Computed values

Within r2SCAN+rVV10, K5F4Cl [R-3m] is found to have a theoretical widest band gap in the vicinity of the Fermi level of 5.195 eV and a theoretical occupied-unoccupied gap of 5.195 eV. A neutral missing barium atom (v_Ba) in CuBa4NaC2O10 [I-42m] (36-atom simulation cell) was studied in evGW0@r2SCAN, where its theoretical widest band gap in the vicinity of the Fermi level equals 3.385 eV and its theoretical occupied-unoccupied gap equals 3.385 eV.